First-principles data

At the rev-vdW-DF2//r2SCAN+rVV10 level, bis(tert-butylimido)bis(dimethylamido)molybdenum adsorbed on a full inhibitor layer of (dimethylamino)trimethylsilane (bound by SiMe3(NMe2) + H* → SiC3H9* + C2H7N; 2.8 per nm²), less one molecule per cell, on a-SiO₂ with an OH site density of 4.1 sites/nm² (1.45 nm² cell) (remark: not checked against measurements; one patch of a glass that a learned potential made; the slab has a lower form) shows a non-dissociative adsorption energy (negative if bound) of -0.65 eV.
At the optB88-vdW//r2SCAN+rVV10 level, RuO4 adsorbed on β-phase Si₃N₄ (0001) facet with areal densities [Si-H] = 6.0 nm⁻² and [NH] = 6.0 nm⁻² (1.50 nm² cell) (remark: not checked against measurements; an electron probably moves on adsorption) shows a non-dissociative adsorption energy (negative if bound) of -0.57 eV.